1. H2Cd2O3, V_O (q = 0) (6-fold site) in a sheet, supercell of 28 atoms: HISS EA 0.98 eV